orthorhombic Hf2Rh3Ir3 intermetallic (Pmmm, orthorhombic) / r2SCAN / real part of the dielectric function at 633 nm -3.5 / ε2 at 633 nm 22
tetragonal LiV4Ru5 intermetallic (P4/mmm, tetragonal) / r2SCAN / magnetic moment 0.10 μ_B/atom
tetragonal HfCrAl5 intermetallic (P4/mmm, tetragonal) / r2SCAN / interband ε2 at 0.5 eV 30 / interband ε2 at 0.75 eV 25 / interband ε2 at 1 eV 18 / interband ε2 at 1.25 eV 17 / interband ε2 at 1.5 eV 16 / interband ε2 at 2 eV 17
monoclinic rubidium potassium plutonium chloride Rb2KPuCl6 (P21/c, monoclinic) / r²SCAN+U / Vzz at the Rb nucleus -1.82 ×10²¹ V/m² / (Vxx − Vyy)/Vzz at the Rb site 0.79 / absolute value of eQV_zz/h at the rubidium nucleus 5.86 MHz / highest Rb NQR frequency 3.22 MHz / Vzz at the K nucleus 0.44 ×10²¹ V/m² / (Vxx − Vyy)/Vzz at the K site 0.75
tetragonal palladium tantalum fluoride PdTaF6 (I4/mmm, tetragonal) / r2SCAN / mean net atomic charge of Pd from Bader analysis 0.88 e / mean net atomic charge of Ta from Bader analysis 3.28 e / mean net atomic charge of F from Bader analysis -0.69 e
monoclinic Ag3CmF7 (Cm, monoclinic) / r2SCAN / ΔEf -2.26 eV/atom
monoclinic SnGeS4 (C2/m, monoclinic) / r²SCAN+rVV10 / mean net atomic charge of Sn from Bader analysis 1.70 e / mean net atomic charge of Ge from Bader analysis 1.41 e / mean net atomic charge of S from Bader analysis -0.78 e
MgAu11 (Cmmm) / r2SCAN / density of states at the Fermi level 0.28 per eV per atom